DFT results

Crystal, System, Functional, Remark, "E(+5/+4) − EV, with EV of amorphous In3GaZn2O8 [eV]"
"V_O complex with 2 N replacing 2 neighboring O, near the a-HfO2/a-In3GaZn2O8 interface", "0.1 Å deep in a-HfO2, measured from interface 1", TASK, one site in one model; a metastable level in HSE06; the glass itself may hold the carrier; involves a charge at which two N have bonded as N2 or its anion; the defect moves or rebonds away from this site; an unsure charge correction; the same calculation in HSE06 missed its lab check, 0.98